Ba2YFeO5 [P2_1/c] was studied in r2SCAN+U, where its shear modulus G equals 41 GPa and its E equals 106 GPa. MgFeCrO4 [Imma] was studied in r2SCAN+U, where its shear modulus G equals 75 GPa and its E equals 198 GPa. BaMg2Si2O7 [C2/c] was studied in r2SCAN, where its shear modulus G equals 43 GPa and its E equals 106 GPa. Pd3Ag5 [Cmmm] was studied in r2SCAN+rVV10, where its shear modulus G equals 41 GPa and its E equals 113 GPa. Within r2SCAN, ZrNbSi [I4/mmm] is found to have a shear modulus G of 66 GPa and an E of 173 GPa. Within r2SCAN, InZr2Se4 [P2/m] is found to have a shear modulus G of 18 GPa and an E of 46 GPa. Nd2CoC [Immm] was studied in r2SCAN, where its shear modulus G equals 28 GPa and its E equals 72 GPa. Within r2SCAN+rVV10, Ba2Ag2Se3 [C2/m] is found to have a shear modulus G of 21 GPa and an E of 54 GPa. Within r2SCAN+rVV10, Y2SnTe [P4/mmm] is found to have a shear modulus G of 34 GPa and an E of 86 GPa. Sc2SeO6 [P212121] was studied in r2SCAN, where its shear modulus G equals 68 GPa and its E equals 180 GPa. Sr3Ge2N2 [P2_1/m] was studied in r2SCAN, where its shear modulus G equals 33 GPa and its E equals 83 GPa. Within r2SCAN+rVV10, stannite Cu2HgSnS4 is found to have a shear modulus G of 23 GPa and an E of 64 GPa.